Calculated properties

crystal  system  theory  remark  result
gaseous Co(iPr-amd)2  name: bis(N,N'-diisopropylacetamidinato)cobalt  B2GP-PLYP-D3(BJ)//ωB97X-D3(BJ)  not checked against measurements  adiabatic ionization energy 6.50 eV
gaseous SO3  name: sulfur trioxide  B2GP-PLYP-D3(BJ)//ωB97X-D3(BJ)  not checked against measurements; this method's vertical and adiabatic electronic energies are in an impossible order, so at least one is poor  adiabatic ionization energy 12.97 eV
gaseous AlCl2(hmds)  name: (bis(trimethylsilyl)amido)dichloroaluminium  ωB97M-V//ωB97X-D3(BJ)  not checked against measurements  adiabatic ionization energy 8.50 eV; adiabatic electron affinity 0.71 eV; anion vertical detachment energy 2.14 eV
gaseous AlMe(NMe2)2  name: bis(dimethylamido)(methyl)aluminium  CCSD(T)//ωB97X-D3(BJ)  not checked against measurements  adiabatic ionization energy 7.63 eV